Simulation summary

Q: What does r²SCAN on HSE06 geometries give for a boron–manganese defect pair (BGa–MnGa) in wurtzite GaN (charge -1, spin 5/2, about C1 symmetry, nucleus: Ga with 4 N at 1.90 to 1.97 Å, 3.2 Å from the atom with the most spin) (remark: the isotropic part lacks core polarization; in a test radical the isotropic part was over 25% off the all-electron value)?
A: The Fermi contact term for ⁶⁹Ga is 9.52 MHz and the ⁶⁹Ga anisotropic hyperfine parameter b (A∥ = a + 2b) is 0.52 MHz.

Q: What does r²SCAN on HSE06 geometries give for an aluminum–magnesium defect pair (AlGa–MgGa) in β-Ga₂O₃ (C2/m, #12) (charge +1, spin 1, on the Ga site with 6 O at a mean 2.00 Å and the Ga site with 6 O at a mean 2.00 Å, about C1 symmetry, nucleus: Ga with 6 O at 1.93 to 2.11 Å, 2.11 Å from the atom with the most spin) (remark: the isotropic part lacks core polarization; in a test radical the isotropic part was over 25% off the all-electron value)?
A: The Fermi contact term for ⁶⁹Ga is -20.5 MHz and the ⁶⁹Ga anisotropic hyperfine parameter b (A∥ = a + 2b) is 0.29 MHz.

Q: What does r²SCAN on HSE06 geometries give for an oxygen–vacancy defect pair (OP–VGa) in zinc-blende GaP (charge -1, spin 1/2, about C1 symmetry, nucleus: Ga with 4 P at 2.33 to 2.38 Å, 2.33 Å from the atom with the most spin) (remark: the isotropic part lacks core polarization; in a test radical the isotropic part was over 25% off the all-electron value)?
A: The Fermi contact term for ⁶⁹Ga is -36.5 MHz and the ⁶⁹Ga anisotropic hyperfine parameter b (A∥ = a + 2b) is 1.45 MHz.

Task: estimate the DD-PBE0 on HSE06 geometries result for a nitrogen–selenium defect pair (NAs–SeAs) in cubic GaAs (charge 0, spin 1/2, about Cs symmetry, nucleus: Ga with 4 As at 2.45 to 2.47 Å, 4.31 Å from the atom with the most spin, mean of 2 alike) (remark: this charge is never the stable one; the cell is far too small for this state; rough, as it's sensitive to the k-mesh; the isotropic part lacks core polarization).
Answer: Fermi contact term for ⁶⁹Ga 185 MHz and ⁶⁹Ga anisotropic hyperfine parameter b (A∥ = a + 2b) 2.92 MHz